DFT results

We ran rev-vdW-DF2//r2SCAN+rVV10 on the etch step (*Ge)SiF3 → *GeF + SiF2(g) (SiF2 leaving) on H-covered Ge(111) with one adatom bound to each topmost Ge (1.25 nm² cell) (remark: not checked against measurements) and found that its reaction energy, products adsorbed (before desorption) is 2.35 eV. When the etch step (*Ge)2SiCl2 + Cl(g) → (*Ge)SiCl3 + *Ge• (Cl• breaking the Si-Ge back bond, from the Si side; once the site has reacted with 1 Cl2) on Cl-terminated Si$_{0.5}$Ge$_{0.5}$(100)-(2×1) surface with one Cl per dimer atom (at a site where one Si atom starts bonded to Cl at 2.03, Cl at 2.09, Ge at 2.37, Ge at 2.43 Å, 1.22 nm² cell) is calculated with rev-vdW-DF2//r2SCAN+rVV10 (remark: not checked against measurements; includes the strain of a crowded layer; one random arrangement of the alloy; the path was followed in a higher electronic state; without the halogen atom's spin-orbit coupling), the E(product) − E(separated reactants) is -2.64 eV. We ran rev-vdW-DF2//r2SCAN+rVV10 on the etch step (*N)3SiF + H(g) → (*N)2SiHF + *N• (H• breaking the Si-N back bond, from the Si side) on amorphous Si$_{3}$N$_{4}$ surface with 4.3 F/nm² and 4.3 NH/nm² (at a site with one Si that starts bonded to F at 1.58, N at 1.73, N at 1.77 and N at 1.80 Å, whose 1.80 Å bond breaks, 1.16 nm² cell) (remark: not checked against measurements; its edge-sharing tetrahedra may be unusually reactive; one patch of a glass that a learned potential made; one site of one small amorphous model; the surface is metastable, as it has a lower form) and found that its E(product) − E(separated reactants) is -0.67 eV. We ran RPBE//rev-vdW-DF2 on the reaction Pt(cyclo[CH2CH2CHCHCH2CHCHCH])* → Pt* + cyclo[CH2CH2CHCHCH2CHCHCH]* on Pt(111) (remark: this method puts whole depositions too far uphill) and found that its ΔE$_{rxn}$ (species adsorbed separately) is 0.91 eV. When SiHBr$_{2}$* → SiBr$_{2}$* + H* on the Si-terminated Mo$_{5}$Si$_{3}$(110) surface is calculated with rev-vdW-DF2 (remark: not checked against measurements), the ΔE$_{rxn}$ (species adsorbed separately) is -0.14 eV. We ran rev-vdW-DF2 on the surface reaction HCHO_ads → HCO_ads + H_ads on Ru(0001) with 2.0 × 10¹⁴ cm⁻² of preadsorbed CH$_{2}$CHCHCH$_{2}$ (1.02 nm² cell) (remark: not checked against measurements; an adsorbed state may be short-lived) and found that its ΔE$_{rxn}$ (species adsorbed separately) is -0.32 eV. When SiHCl* dissociation to SiH* + Cl* at the (100) surface of rhodium is calculated with r2SCAN+rVV10//rev-vdW-DF2 (remark: not checked against measurements), the ΔE$_{rxn}$ (species adsorbed separately) is -1.45 eV. When the reaction Si-H* + Cu(acac)2 → Si-Cu(acac)* + Hacac (ligand exchange on a hydrogen-ended surface) on Si(100)-(2×1), with one H on each dimer atom (1.18 nm² cell) is calculated with RPBE//r2SCAN+rVV10 (remark: not checked against measurements; its electronic state is in doubt), the ΔE$_{rxn}$ from the separated reactants to the separated products, at the most favourable site found is 0.66 eV. We ran rev-vdW-DF2 on r2SCAN+rVV10 geometries on the reaction Si-O + H2 → Si-H + H-O of one molecule with one Si-O bond in Si$_{4}$O$_{5}$N$_{2}$ (amorphous) (at one 1.69 Å bond picked for a low transition state, with the attacked Si bonded to 3 N and 1 O, and the leaving O to 2 Si at an angle of 94° to the bond) (remark: the same calculation in r2SCAN+rVV10 missed its lab check on reaction energies; a learned potential made the glass) and found that its energy of reaction from the separated gas molecule and glass, negative when energetically favored is -0.04 eV. When the reaction CH3CH2CH2* → CH3CHCH2* + H* on Ir(100) is calculated with rev-vdW-DF2 (remark: not checked against measurements), the ΔE$_{rxn}$ (species adsorbed separately) is -0.66 eV. We ran RPBE//rev-vdW-DF2 on the reaction Al(N(CH3)2)(Me-amd)* → Al(N(CH3)2)* + Me-amd* on Al/Cu-terminated η2-CuAl(001) (axes b < c < a) (Me-amd: N,N'-dimethylacetamidinate) (remark: this method puts whole depositions too far uphill) and found that its ΔE$_{rxn}$ (species adsorbed separately) is -0.32 eV. When the reaction cyclo[CCCHCHCHCH]* → CHCHCHCCCH* on Si-terminated hexagonal MoSi2(10-11) is calculated with RPBE//rev-vdW-DF2 (remark: not checked against measurements), the ΔE$_{rxn}$ (species adsorbed separately) is 0.64 eV. When the reaction H2* → 2 H* on Al-terminated Al3Ti(110) precovered with 21.4 H per nm² (1.4 nm² cell) is calculated with RPBE//rev-vdW-DF2 (remark: not checked against measurements; the surface itself rearranges), the ΔE$_{rxn}$ (species adsorbed separately) is 0.49 eV. When the reaction La-O + HBr → La-Br + H-O of one molecule with one La-O bond in LaAlO$_{3}$ (amorphous) (at one 2.36 Å bond picked as typical, with the attacked La bonded to 8 O, and the leaving O to 4 La at angles of 106°, 106° and 112° to the bond) is calculated with r2SCAN on r2SCAN+rVV10 geometries (remark: the same calculation in r2SCAN+rVV10 missed its lab check on reaction energies; a learned potential made the glass; other bonds change too; the search is unsure in glasses with a metal; the molecule falls apart with no barrier; the attacked bond doesn't fully break; includes a lasting rearrangement of the glass), the energy of reaction from the separated gas molecule and glass, negative when energetically favored is 1.25 eV. When the reaction Ta(CH3OH)(CH3O)4(NH)* → Ta(CH3O)4(NH)* + CH3OH* on N-terminated ε-TaN(10-11) is calculated with r2SCAN+rVV10//rev-vdW-DF2 (remark: this method puts whole depositions too far uphill), the ΔE$_{rxn}$ (species adsorbed separately) is -1.42 eV. When the etch step (*Br)(*P)InBr2 → the surface without it + InBr3(g) (InBr3 leaving; once the site has reacted with 3 Br2) on clean InP(110) slab (1.47 nm² cell) is calculated with ωB97M-V//r2SCAN+rVV10 (remark: not checked against measurements; it's only for a move to another site), the ΔE to the adsorbed final state, prior to desorption is -0.50 eV. We ran HSE06-D3(BJ)//r2SCAN+rVV10 on the reaction CCTBA → CO* + C11H10Co2O5* (dissociative adsorption) on m-HfO$_{2}$($\bar{1}$11) (clean) (1.31 nm² cell) (remark: not checked against measurements; its electronic state is in doubt) and found that its energy of the product relative to the separated reactants is -0.33 eV. We ran rev-vdW-DF2 on the elementary step SiBr$_{2}$Cl$_{2}$* → SiBr$_{2}$Cl* + Cl* on the Si-terminated ZrSi$_{2}$(021) surface, axes c < a < b (remark: not checked against measurements) and found that its ΔE$_{rxn}$ (species adsorbed separately) is -1.71 eV. We ran RPBE//rev-vdW-DF2 on WF$_{6}$* + AlH$_{2}$* → WF$_{5}$* + AlH$_{2}$F* on W(110) (remark: this method puts whole depositions too far uphill; an adsorbed state has a lower form, perhaps behind a barrier) and found that its ΔE$_{rxn}$ (species adsorbed separately) is -2.64 eV. We ran PBE0-D3(BJ) on r2SCAN+rVV10 geometries on the reaction Si-Si + H2 → Si-H + H-Si of one molecule with one Si-Si bond in silicon-rich hydrogenated amorphous silicon nitride (SiN:H) with 13% H (modelled as Si52N56H16) (at one 2.37 Å bond picked for a low product, with the attacked Si bonded to 3 N and 1 Si, and the leaving Si to 3 N and 1 Si at angles of 98°, 98° and 117° to the bond) (remark: the same calculation in r2SCAN+rVV10 missed its lab check on reaction energies; the glass is a bond-switching model) and found that its energy of reaction from the separated gas molecule and glass, negative when energetically favored is -0.60 eV. We ran r2SCAN+rVV10 on the reaction Zr-O-H* + InMe3 → Zr-O-InMe2* + CH4 (next cycle's ligand exchange; following O-H* + ZrCl4 → O-ZrCl3* + HCl and then O-ZrCl3* + H2O → O-ZrCl2(OH)* + HCl and then O-ZrCl2(OH)* + H2O → O-ZrCl(OH)2* + HCl and then O-ZrCl(OH)2* + H2O → O-Zr(OH)3* + HCl; the grafted Zr is bonded to one O and one OH of the surface) on SiO$_{2}$(101) (α-cristobalite, 4.9 single silanols/nm²) (1.63 nm² cell) (remark: not checked against measurements; other bonds change too) and found that its reaction energy with reactants and products at infinite separation is -1.79 eV, its reaction energy ΔE from non-interacting reactants to adsorbed products, desorption not included is -1.93 eV and its energy change on desorption of the product molecule (adsorbed → gas) is 0.13 eV. We ran optB88-vdW//rev-vdW-DF2 on CHOH(a) → CH(a) + OH(a) at the Al-terminated NiAl(100) surface (remark: not checked against measurements) and found that its ΔE$_{rxn}$ (species adsorbed separately) is -2.13 eV. When the reaction Si-Si + CH3OH → Si-OCH3 + H-Si of one molecule with one Si-Si bond in hydrogenated amorphous Si network (H$_{12}$Si$_{108}$) in which 10% of the atoms are H (mean over 3 typical bonds) is calculated with rev-vdW-DF2 on r2SCAN+rVV10 geometries (remark: the same calculation in r2SCAN+rVV10 missed its lab check on reaction energies; a learned potential made the glass; some cells of the glass have a lower form; many such bonds gave no path; at some sites the attacked bond doesn't fully break; at some sites the search may have missed a lower form), the energy of reaction from the separated gas molecule and glass, negative when energetically favored is 1.54 eV. When the reaction SiH2I2* → SiH2I* + I* on Si-terminated TaSi2(10-12) precovered with 7.9 CH3 per nm² (1.53 nm² cell) is calculated with RPBE//rev-vdW-DF2 (remark: not checked against measurements; the surface itself rearranges; an adsorbed state may be short-lived; it may split as it lands; the layer rearranges into a higher form than its reference, and a lower one may exist; the layer has a lower arrangement that the search missed), the ΔE$_{rxn}$ (species adsorbed separately) is 0.75 eV.